Computed values

Ca4PCl5 in No. 12, +1% uniaxial strain along [100]
functional: DFT (PBEsol)
low-frequency dielectric constant: 8

L12 NbRu3 in No. 221
functional: SCAN+rVV10
average DOS within approximately ±0.2 eV of the Fermi level: 0.991 states/eV per atom
mean Fermi velocity ⟨v_F⟩: 5.264 10⁵ m/s

ScAlCO in No. 186, -0.8% uniaxial strain along [1-100]
functional: DD-RSH-CAM
calculated minimum direct energy gap: 3.709 eV

Na2Ga2TeSe3 in No. 5
functional: HSE06 hybrid DFT
average nearest-neighbor distance at the 2-coordinate Te site: 2.617 Å

V2GaC in P63/mmc
functional: HSE06 hybrid DFT
average DOS within approximately ±0.2 eV of the Fermi level: 0.415 states/eV per atom

Lu2Sc3In2N7 in R3m
functional: DFT (PBEsol)
atomic volume: 12 Å3/atom

La2InGa3Al4 in No. 38, +0.8% uniaxial strain along [001]
functional: SCAN
average DOS within approximately ±0.2 eV of the Fermi level: 0.494 states/eV per atom

Mn4CoPd in P4/mmm
functional: r2SCAN meta-GGA
remark: doubtful: it relaxed to a cell whose proportions differ from the given one's by over 8%
net magnetic moment μ: 3.0 μB/atom